When Ca$_4$YIn$_5$ [P4/mmm] is calculated with DFT-LDA (remark: doubtful: it includes the strain energy of another functional's geometry), the energy of formation is -0.56 eV/atom.